First-principles data

Compound	Space group	System	Method	Surface energy [J/m²]
Zr2Ir3Pt3	P4mm	(114)-oriented surface	r2SCAN meta-GGA	2.34